Computed values

dissociation of (CH3)3CNH* into (CH3)3CN* and H* on N-terminated ε-TaN(10-11)
functional: rev-vdW-DF2
remark: this method missed its lab check
transition-state energy relative to the adsorbed reactant: 0.75 eV

MoSi2(10-11) surface reaction CHCHCH* → CHCCH* + H* (hexagonal crystal structure, Si-terminated slab)
functional: r2SCAN+rVV10//rev-vdW-DF2
remark: the same calculation in rev-vdW-DF2 missed its lab check
transition-state energy relative to the adsorbed reactant: 1.24 eV

the reaction Al(N(CH3)2)2(Me-amd)* → Al(N(CH3)2)2* + Me-amd* on Al/Rh-terminated RhAl(110), Me-amd: N,N'-dimethylacetamidinate
functional: rev-vdW-DF2
remark: this method missed its lab check; the barrier may be far too high, as the path may not begin at the reactant's lowest pose
transition-state energy relative to the adsorbed reactant: 0.41 eV
transition-state energy referenced to the vapor-phase reactant: -2.15 eV

CH3CH2OH* → CH3CHOH* + H* on Mo(110)
functional: optB88-vdW//rev-vdW-DF2
remark: the same calculation in rev-vdW-DF2 missed its lab check
transition-state energy relative to the adsorbed reactant: 0.74 eV
transition-state energy referenced to the vapor-phase reactant: -0.22 eV

the reaction MoO2(NH2)Br2* → MoO2(HBr)(NH)Br* on Mo/N-terminated β-Mo2N(001)
functional: optB88-vdW//rev-vdW-DF2
remark: the same calculation in rev-vdW-DF2 missed its lab check; the top lies below the separated reactants or products
transition-state energy relative to the adsorbed reactant: 1.56 eV

CF3C(O)2CHC(O)CF(O)O* dissociation into CF3C(O)2CHCO* and OCFO* on Cu(111)
functional: RPBE//rev-vdW-DF2
transition-state energy relative to the adsorbed reactant: 0.34 eV

AlCp(N(CH3)2)2(ad) → Al(N(CH3)2)2(ad) + Cp(ad) on NiAl(110) (Al/Ni-terminated)
functional: r2SCAN+rVV10//rev-vdW-DF2
remark: the same calculation in rev-vdW-DF2 missed its lab check
transition-state energy relative to the adsorbed reactant: 0.79 eV
transition-state energy referenced to the vapor-phase reactant: -1.90 eV

ring → chain transition of a C6 cluster adsorbed on the (111) face of Ir, chain-C6: a chain of bare carbon atoms, ring-C6: a ring of bare carbon atoms
functional: RPBE//rev-vdW-DF2
transition-state energy relative to the adsorbed reactant: 1.44 eV

the reaction Sc(Cp)* → Sc* + (Cp)* on Sc/Si-terminated ScSi(010) (axes c < a < b)
functional: optB88-vdW//rev-vdW-DF2
remark: the same calculation in rev-vdW-DF2 missed its lab check; the program warned about an electronic state; DFT didn't follow the whole path
transition-state energy relative to the adsorbed reactant: 1.14 eV

CCN* → C2* + N* on the Si-terminated TaSi2(10-12) surface
functional: optB88-vdW//rev-vdW-DF2
remark: the same calculation in rev-vdW-DF2 missed its lab check; the surface itself rearranges
transition-state energy relative to the adsorbed reactant: 1.17 eV

breakdown of CH3C(CH3)NCCH2 already adsorbed on Ni/Si-terminated NiSi(111) into CH3C(CH3)NC* and CH2*
functional: RPBE//rev-vdW-DF2
transition-state energy relative to the adsorbed reactant: 0.73 eV

surface reaction cyclo[C(CH2CH3)CH2CH2CH2CH2](ads) → cyclo[C(CH2CH3)CH2CH2CH2CH](ads) + H(ads) on Rh(211)
functional: r2SCAN+rVV10//rev-vdW-DF2
remark: the same calculation in rev-vdW-DF2 missed its lab check; the slab's lower magnetic state isn't used
transition-state energy relative to the adsorbed reactant: 0.05 eV